CaIrZnGa [#12] was studied in DFT-r2SCAN, where its heat of formation equals -0.54 eV per atom.
Within DFT-r2SCAN, TiNiAl2 [#123] is found to have an imaginary part of the dielectric constant due to interband transitions at 3 eV of 14 and an imaginary part of the dielectric constant due to interband transitions at 5 eV of 8.9.